DFT results

* gas-phase abstraction from Nb(CH$_3$)$_3$Cl$_2$ by atomic chlorine to form Nb(CH$_2$)(CH$_3$)$_2$Cl$_2$ and HCl: ωB97X-D3(BJ) (remark: a species has a lower, rearranged form) Hirshfeld charge q(Nb) in the first product 0.76 e